At the HSE06 on r²SCAN geometries level, a Zn atom (bonded to 5 O; 3.34 Å from the defect) at interstitial H (charge -1; as H on metal; nearest metals Zn at 1.8 Å, In at 1.9 Å, Zn at 2.7 Å, Ga at 2.7 Å and In at 2.8 Å) in a-InGaZnO4 at a low density of 5.24 g/cm³ (remark: such values missed their lab check; a learned potential made the glass; usually not the lowest form at this charge; includes a lasting rearrangement of the glass) shows a ⁶⁷Zn quadrupolar coupling constant C_Q of 18.3 MHz.